Calculated properties

[HSE06 ΔSCF on r2SCAN geometries] diamond (carbon), Ge(C)-V(C), charge -2, atom: C with 3 C at 1.51 to 1.53 Å and 1 Ge at 2.00 Å, 2.0 Å from the defect (remark: such values missed their lab check): C 1s core-level shift relative to the perfect crystal = -3.65 eV
[r2SCAN ΔSCF on r2SCAN+rVV10 geometries] pristine Ru(0001), C atom (bonded to 3 H and N; one of 4 alike) of intact adsorbed Hf(NEtMe)4, coverage = 0.63/nm2 (remark: not checked against measurements): core-level C 1s binding-energy shift (relative to C bonded to 3 H and N in gaseous Hf(NEtMe)4, after adding the adsorbate-free surface's work function) = -0.48 eV, initial-state part of the C 1s shift (relative to C bonded to 3 H and N in gaseous Hf(NEtMe)4, after adding the adsorbate-free surface's work function) = 1.92 eV, final-state (screening) part of the C 1s shift (relative to C bonded to 3 H and N in gaseous Hf(NEtMe)4, after adding the adsorbate-free surface's work function) = -2.40 eV
[PBEsol ΔSCF on r2SCAN+rVV10 geometries] bare α-Al2O3(0001), C atom (in C5HF6O2; bonded to H and 2 C) of reacted hexafluoroacetylacetone (enol) (split into C5HF6O2 (on Al) and H (on O)), coverage 0.73 per nm² (remark: not checked against measurements; other products may be lower; less sure, as electrons probably drifted into a level that the hole pulls down): C 1s core-level shift (CLS) referenced to C bonded to H and 2 C atoms in gas-phase hexafluoroacetylacetone (Hhfac) = -0.96 eV
[PBEsol ΔSCF on r2SCAN+rVV10 geometries] Si0.5Ge0.5(100)-(2×1), with one H on each dimer atom, C atom (in C4H12HfO4; bonded to 3 H and O; C-O 1.46 Å) of reacted Hf(OMe)4 (inserted into a surface Ge-Si bond), coverage 0.82 per nm² (remark: not checked against measurements; one random arrangement of the alloy; other products may be lower; less sure, as electrons probably drifted into a level that the hole pulls down): C 1s binding energy shift relative to C bonded to 3 H and O in gas-phase Hf(OMe)4 = -0.56 eV
[HSE06 ΔSCF on r2SCAN+rVV10 geometries] clean bixbyite In₂O₃(111) surface, C atom (in C2H3O2; bonded to 3 H and C) of reacted acetic acid (split into C2H3O2 (on In) and H (on O)), coverage = 0.56/nm2 (remark: not checked against measurements; other products may be lower): C 1s core-electron binding energy shift (ΔCEBE) relative to C bound to 3 H and C in an isolated AcOH molecule = -0.83 eV
[PBEsol ΔSCF on r2SCAN+rVV10 geometries] bare Rh(111), C atom (in C8H10O2Ru; bonded to 3 H and C; one of 2 alike) of the adsorbed product of the step Ru(dmbd)(CO)3 → Ru(dmbd)(CO)2* + CO* (dmbd = 2,3-dimethylbutadiene), coverage 1.01 per nm² (remark: not checked against measurements; the product may have lower forms; a charge-transfer final state, so the main line may lie higher): core-level C 1s binding-energy shift (relative to C bonded to 3 H and C in gaseous Ru(dmbd)(CO)3, after adding the adsorbate-free surface's work function) = -1.37 eV
[PBEsol ΔSCF on r2SCAN+rVV10 geometries] O-covered Ir(111) (0.25 ML, fcc sites, 2×2), C atom (bonded to H, 2 C and Ru, and to Ir of the surface) of intact adsorbed Ru(EtCp)2, coverage = 0.98/nm2 (remark: not checked against measurements; partly dissociated, with a bond stretched by over 18%): C 1s BE shift from Ru(EtCp)2 vapor (reference atom: C bonded to H, 2 C and Ru, with heavy neighbors at 1.43, 1.43 and 2.18 Å), with the work function of the surface before adsorption added = 0.77 eV
[PBEsol ΔSCF on r2SCAN+rVV10 geometries] bare NiSi(010), in the setting Pnma, whose b is the shortest axis, C atom (bonded to 3 H and Si; one of 3 alike) of intact adsorbed SiMe3Cl, coverage 0.89 per nm² (remark: not checked against measurements; the thin slab distorts; the surface is metastable, as it has a lower form; at best metastable, as a reacted form is lower; the hole is probably overscreened in this small cell): ΔBE(C 1s) vs. C bonded to 3 H and Si in Me3SiCl(g) after adding Φ of the adsorbate-free surface = -0.91 eV